## MoSi2C3 (space group P63mc), P substituting for C (next to 3 Mo and 1 Si), 1 in 24
OFR2 results
remark: doubtful: it includes the strain energy of another functional's geometry
substitutional energy: -0.24 eV

## monoclinic ordered Mg$_{0.25}$Zn$_{0.75}$S (space group Cm), $\mathrm{Ga_{Zn}}$ (site 1 of 3), substituted fraction x = 1/12
PET-OMat-S (machine-learned potential) results
substitutional energy: 1.11 eV

## monoclinic ordered Hg$_{0.375}$Zn$_{0.625}$Te (space group Cm), $\mathrm{Cu_{Zn}}$ (site 3 of 4), substituted fraction x = 1/10
r2SCAN+SOC results
remark: doubtful: it includes the strain energy of another functional's geometry
substitutional energy: 1.02 eV

## rhombohedral Zn$_{2}$In$_{3}$AlO$_{8}$ (space group R$\bar{3}$m), $\mathrm{Cd_{In}}$, substituted fraction x = 1/6
r²SCAN results
substitutional energy: 3.09 eV

## triclinic Pb$_{7}$S$_{2}$Te$_{5}$ (space group P$\bar{1}$), $\mathrm{In_{Pb}}$ (next to 3 S and 3 Te), substituted fraction x = 1/14
PET-MAD-S 1.6 (machine-learned potential) results
substitutional energy: 0.33 eV

## cubic Ti$_{4}$Co$_{7}$Ge$_{6}$ (space group Im$\bar{3}$m), $\mathrm{Nb_{Ti}}$, substituted fraction x = 1/8
r2SCAN+rVV10 results
substitutional energy: 0.92 eV

## La1 Sc1 Se4 Tl2 (space group P2/m, No. 10), point defect Cd_Sc, 1 out of 4
r²SCAN results
substitutional energy: 4.02 eV

## γ-Ba$_{4}$Ta$_{2}$O$_{9}$ (space group P6$_{3}$/m), $\mathrm{Ru_{Ta}}$, substituted fraction x = 1/4
HSE06 results
remark: doubtful: it includes the strain energy of another functional's geometry
substitutional energy: 7.35 eV